DFT results

Task: estimate the DFT-PBEsol result for CrAu$_3$ (space group Pm$\bar{3}$m, #221) (-2% biaxial strain parallel to (001)).
Answer: ρ$_{calc}$ 16.32 g/cc, mean nearest-neighbor separation 2.801 Å, minimum first-shell coordination distance d$_{min}$ of Cr 2.801 Å, distance from Cr to its farthest first-shell neighbor 2.876 Å and strain perpendicular to the (001) plane 3.182 %